Computed values

| Formula | Space group | Case | Functional | Remark | Calculated band gap [eV] |
|---|---|---|---|---|---|
| Ti3HfO | No. 221 | - | r2SCAN | - | 0.00 |
| PtCo2CuRuAl5 | No. 8 | +3% axial strain along [010] at fixed cross-section | PBEsol | - | 0.00 |
| CoNiSn | No. 189 | - | PBEsol | - | 0.00 |
| C18Br6 | No. 43 | - | GW (G₀W₀@PBEsol) | - | 2.63 |
| BaZrPbO5 | C2/c | - | PBEsol | - | 1.13 |
| PdPtB | P2/m | - | HSE06 | - | 0.00 |
| BaCuO2 | P4/nmm | - | MS2 | - | 0.00 |
| GdTaO4 | P2/c | - | HSE06 | - | 5.63 |
| Gd2CrO6 | No. 121 | - | HSE06 | - | 3.47 |
| K4CuAgSbBi | No. 8 | +0.5% [001] uniaxial strain | HSE06 | - | 1.54 |
| La2Pt8NiPd | No. 194 | - | HISS | - | 0.00 |
| MoRu2Zn | No. 225 | - | HSEsol | - | 0.00 |
| Ga4P3Bi | No. 121 | - | B3LYP | - | 1.51 |
| Ca4Te3S | No. 221 | - | optB88-vdW | - | 1.75 |
| ScBN2 | P3m1 | - | GW (G₀W₀@HSE06) | - | 3.34 |
| C7H4BrNS | P21 | at 3 GPa | GW (G₀W₀@PBEsol) | - | 3.86 |
| Sr2ScFe3O9 | P-3m1 | on the lattice of Sr2LaFe3O9 | TM | - | 0.00 |
| C4H5N3O5 | No. 2 | - | rVV10 | - | 2.43 |
| WMoPd4 | P4/mmm | +1.5% shear strain between [001] and [110] | r2SCAN+rVV10 | - | 0.00 |
| MgCd2Te3 | No. 9 | +1% [010] uniaxial strain | LDA | - | 1.06 |
| CdMnSn | No. 129 | - | PBEsol+DMFT | not the ground state | 0.00 |
| LiNbIrTl | No. 216 | - | HSE12 | - | 1.61 |
| C2Cl16Si6 | No. 2 | - | DD-RSH-CAM | - | 7.89 |
| Ta6NbWC4N4 | No. 42 | +2% axial strain along [010] at fixed cross-section | HSE06 | - | 0.00 |
| Zr2PtNi3In2 | No. 115 | - | HSE06 | - | 0.00 |
| ScGa2AlN4 | No. 6 | under an applied pressure of 6 GPa | r2SCAN+rVV10 | - | 3.38 |
| HfTa2SiC4 | No. 160 | - | r2SCAN | - | 0.00 |
| MgCd2Zn3Te6 | Cm | - | r2SCANh | - | 1.95 |
| C18H12N2Se2 | No. 2 | - | HSE06+D3(BJ) | doubtful: it relaxed to a cell whose proportions differ from the given one's by over 8% | 0.60 |
| Cs2HAuBr6 | No. 139 | in the unit cell of Cs2HAuI6 | r2SCAN | - | 1.46 |
| Fe2Co5Ni | I4/mmm | - | PBEsol+DMFT | - | 0.00 |
| RuFe3Zn4 | No. 123 | in the unit cell of RuFe3Al4 | vdW-DF2 | - | 0.00 |